DFT results

r2SCAN+rVV10 predicts that Al2LiSc3 in P4/mmm, no. 123 has an E_form of -0.30 eV/atom.

HSE06 predicts that Al2GeS in I-42d has a mean atomic volume of 22.0 Å^3/atom.

r2SCAN+D3(BJ)-ATM predicts that At3CaNa in P63/mmc, no. 194 has a harmonic mean of the directional hole effective masses of 0.834 m0.

HISS gives Br2CsIn in C2/c, no. 15 a calculated VBM–CBM gap of 3.15 eV.

BEEF-vdW gives Al3AsInSb3 in P3m1, no. 156 a calculated VBM–CBM gap of 0.00 eV.

BLYP predicts that ScCu4In in F-43m (+2.4% uniaxial strain along [001]) has a mean atomic volume of 15.9 Å^3/atom.

DD-r2SCANH+SOC predicts that ordered K0.2Na0.8Cl in R-3m, no. 166 has a calculated VBM–CBM gap of 8.67 eV.

PET-OMAD-S (machine-learned potential) predicts that IrPTe in P213, no. 198 has a B_0 of 160 GPa.